Computed values

1. TaTe2 [Fmm2]: r2SCAN+rVV10 (remark: elastically unstable) ρ 8.62 g/cm3 [measured: TaTe2 (phase not stated): density = 9.4 g/cm³ (monoclinic)]